First-principles data

At the transition-state theory on rev-vdW-DF2//r2SCAN+rVV10 level, the reaction Mo(NMe2)4 → C8H23MoN4* + H* (by C-H scission; Mo(NMe2)4 = tetrakis(dimethylamido)molybdenum) at a full inhibitor layer of acetic acid (bound by AcOH → C2H3O2* + ½ H2; 7.4 per nm²), less one molecule per cell, on bare tungsten(110) (1.48 nm² cell, gas at 10 Pa) (remark: not checked against measurements; a product has no bond to the surface, and might desorb; an unconfirmed saddle; the inhibitors move aside, over an unknown barrier; with estimated vibrations) shows a lg(k$_{rev}$/s⁻¹), T = 250 °C of -1.7.

At the transition-state theory on HSE06-D3(BJ)//r2SCAN+rVV10 level, the reaction HfCp2Cl2 → Hf(C5H5)2Cl* + Cl* (HfCp2Cl2 = dichlorobis(cyclopentadienyl)hafnium) on hydroxylated monoclinic ZrO$_{2}$($\bar{1}$11) facet bearing 4.5 bridging OH groups per square nanometer (1.33 nm² cell, gas at 10 Pa) (remark: r2SCAN+rVV10 missed its lab check on sticking probabilities) shows a lg(k$_{rev}$/s⁻¹), T = 250 °C of 8.1.

At the transition-state theory on ωB97M-V//r2SCAN+rVV10 level, the reaction Hf(NEtMe)4 → HfC12H32N4(H)* (in which the surface's O-H bond parts, with what it took from the surface in brackets; Hf(NEtMe)4 = tetrakis(ethylmethylamido)hafnium) at a full inhibitor layer of bis(dimethylamino)dimethylsilane (bound by SiMe2(NMe2)2 + H* → SiC4H12N* + C2H7N; 1.7 per nm²) on amorphous HfO2 with 6.7 OH per nm² (1.19 nm² cell, gas at 10 Pa) (remark: not checked against measurements; a product has no bond to the surface, and might desorb; one patch of a glass that a learned potential made; with estimated vibrations) shows a lg(k$_{rev}$/s⁻¹), T = 250 °C of 11.7.

At the transition-state theory on r2SCAN+rVV10 level, the reaction Hf(MeCp)2Me(OMe) → Hf(MeCp)2(OMe)* + Me* (Hf(MeCp)2Me(OMe) = methoxo(methyl)bis(methylcyclopentadienyl)hafnium) at a full inhibitor layer of butanethiol (bound by BuSH → C4H9S* + ½ H2; 6.1 per nm²), less one molecule per cell, on bare copper(111) (1.48 nm² cell, gas at 10 Pa) (remark: not checked against measurements; a lower path may exist; a product has no bond to the surface, and might desorb; a surface atom is drawn up, over an unknown barrier; an unconfirmed saddle; with estimated vibrations) shows a lg(k$_{rev}$/s⁻¹), T = 250 °C of 0.3.